Simulation summary

* CoPt$_2$Ni in Pmmm, #47, Al-on-Ni substitution (Al$_{Ni}$), dopant: Al, 25%: GGA-PBEsol a-axis lattice constant 2.690 Å, lattice parameter b 3.601 Å, lattice parameter c 5.376 Å, average distance from the dopant site to its 12 nearest neighbors 2.659 Å, volume change per atom 1.138 %
* ThPt3 in P63/mmc: LDA DOS within ~0.4 eV of E$_F$ 0.290 states/eV per atom
* Ge4Bi3SbTe10 in Pm: r²SCAN (remark: doubtful: the gap is so narrow that the bands may be inverted) conduction-band effective mass 0.08 m_0
* RuFe$_2$ in Fmmm, #69, (0 0 1) surface, 12.4 Å thick: GGA-PBE work function 4.62 eV
* CoCr2O4 in I41/amd: r²SCAN a-axis lattice constant 5.884 Å, lattice parameter c 8.329 Å
* Zr$_5$AgSb$_3$ in P6$_3$/mcm, #193, Hf-on-Zr substitution (Hf$_{Zr}$) (14-fold site), dopant: Hf, 10%: MS2 DOS within ~0.4 eV of E$_F$ 0.625 states/eV per atom
* β-SnF$_2$, (0 0 1) surface, 16.5 Å thick: HSE06@PBE (remark: doubtful: the cells may differ in a second way, such as a distortion that only some of them made, so their differences needn't come from the stated change) calculated lowest direct band-gap energy E$_{dir}$ 4.937 eV
* Ga$_2$AlP$_3$ in I-4m2, #119, (1 0 0) surface, 7.7 Å thick: GGA-PBE (remark: doubtful: it includes the strain energy of another functional's geometry) E$_{surf}$ 0.78 J m⁻²
* ordered ZnSe$_{0.5}$Te$_{0.5}$ in P3m1, #156: HSE calculated E$_g$ 1.51 eV; vs expt.: ZnSe0.5Te0.5 (alloy, F-43m): band gap = 2.3 eV
* Pb2HfTiO6 in I4mm, Bi substituting for Pb, 12.5% Bi: LDA+U calculated widest band gap in the vicinity of the Fermi level 2.080 eV, calculated occupied-unoccupied gap 0.000 eV
* NbW$_3$Ti$_2$C$_6$ in C2/m, #12, (0 1 0) surface, 9.2 Å thick: GGA-PBE DOS within ~0.2 eV of E$_F$ 0.418 states/eV per atom
* Ba2YNbO6 in Fm-3m, (110) surface, 11.9 Å film: r²SCAN E$_{vac}$ − E$_{CBM}$ 2.46 eV
* WMoN in R3m, #160, (11-20) surface, 4.3 Å thick: MACE-MPA-0 (machine-learned potential) E$_{surf}$ 2.23 J m⁻²
* α-quartz BeF$_2$, (0001) surface, 8.8 Å thick: HSE06@PBE calculated lowest direct band-gap energy E$_{dir}$ 9.454 eV
* ordered LiSbSe$_{0.5}$S$_{1.5}$ in P1, #1: PET-OMat-S (machine-learned potential) bulk modulus 20 GPa
* InAl$_3$C$_3$ in P-6m2, #187, neutral Al antisite on the In site (Al$_{In}$), 28-atom supercell, referenced to the pure elements: r²SCAN formation energy E$_f$ -0.75 eV
* 1T-VS$_2$, P-on-S substitution (P$_{S}$), 1/18 substitution: vdW-DF-cx DOS within ~0.4 eV of E$_F$ 0.625 states/eV per atom
* ZnGeBr$_6$ in R3, #146, sheet, 5 ML: HSE06@PBE (remark: doubtful) ionization potential 7.75 eV
* FeNiB$_2$ in Amm2, #38, Pd-on-Ni substitution (Pd$_{Ni}$), 1/6 substitution: GGA-PBEsol DOS within ~0.4 eV of E$_F$ 0.459 states/eV per atom, electron spin polarization in an energy window around E$_F$ -6.99 %, total magnetization of the cell 5.84 μB, largest single-site spin moment (m$_{max}$) 1.057 μB
* VNbO$_4$ in Pmma, #51: GGA-PBEsol enthalpy of formation -2.49 eV/atom
* Li$_2$PbGeS$_4$ in I-42m, #121, Al-on-Ge substitution (Al$_{Ge}$), 1/4 substitution: AM05 substitutional energy -0.39 eV
* LaYTa$_2$O$_8$ in P2, #3, neutral Y antisite on the Ta site (Y$_{Ta}$) (site 2 of 2), 24-atom simulation cell: GGA-PBEsol (remark: doubtful) calculated widest band gap in the vicinity of the Fermi level 3.918 eV
* NbMo$_2$CN$_2$ in P3m1, #156, neutral native N interstitial (N$_{i}$), 24-atom simulation cell: GGA-PBE max. displacement of host atoms 0.517 Å
* YRh$_3$C in Pm-3m, #221, neutral C-site vacancy (V$_{C}$), 40-atom simulation cell: r²SCAN (remark: doubtful: the moment doesn't fit the electron count, so bands are partly filled on this k-mesh) calculated occupied-unoccupied gap 0.000 eV
* ZrGeO4 in Cmmm: r²SCAN harmonic average of the effective mass of holes over crystal directions 1.712 m_0, Voigt–Reuss–Hill shear modulus 115.3 GPa, modulus of elasticity (Hill average) 296.3 GPa
* FeCoPtNi in Pmmm, #47, Cu-on-Co substitution (Cu$_{Co}$), dopant: Cu, 12.5%: GGA-PBEsol a-axis lattice constant 3.593 Å, lattice parameter b 3.617 Å, lattice parameter c 3.679 Å, average distance from the dopant site to its 12 nearest neighbors 2.587 Å, volume change per atom 0.338 %
* CoFe in Cmmm, #65, (1 0 0) surface, 5.6 Å thick: GGA-PBEsol mean nearest-neighbour distance 2.335 Å, film thickness measured between the outermost atomic centers 4.134 Å, minimum distance between any two atoms 2.324 Å
* NbWSe4 in Pmmn, sheet, 2 layers: PBE+D3(BJ) DOS within ~0.2 eV of E$_F$ 0.549 states/eV per atom
* tetragonal GeO$_2$: HSE06@PBE calculated widest band gap in the vicinity of the Fermi level 3.426 eV, calculated occupied-unoccupied gap 3.426 eV; vs expt.: optical gap = 5.35 eV (rutile, direct-allowed transition)
* Pt$_3$Pd$_2$ in C2/m, #12: PET-OMAD-S (machine-learned potential) minimum optical phonon frequency ω$_{min}$ at the Γ point (imaginary modes negative) 95.11 cm⁻¹
* zinc-blende SiGe in F-43m, (110) surface, 3.9 Å film, hydrogen-capped: PBE0@PBE ionization potential 5.71 eV
* HfPtS$_4$ in P2/m, #10: MACE-MPA-0+D3(BJ) (machine-learned potential) Voigt–Reuss–Hill shear modulus 23.06 GPa, modulus of elasticity (Hill average) 59.91 GPa, polycrystalline Poisson's ratio ν (Hill average) 0.299